{"formula": "TiPt2S2Se4", "case": "sheet", "xc": "PBE", "remark": "doubtful", "electron affinity [eV]": 4.90}
{"formula": "gallium(II) sulfide (GaS)", "case": "free-standing 2D crystal", "xc": "revTPSS", "electron affinity [eV]": 3.78}
{"formula": "ordered GeS1.5Se0.5", "case": "free-standing 2D crystal", "xc": "r²SCAN", "remark": "doubtful", "electron affinity [eV]": 5.84}
{"formula": "MoO3", "case": "sheet, -0.5% uniaxial strain in its plane, at right angles to a shortest lattice vector", "xc": "PBE", "electron affinity [eV]": 6.64}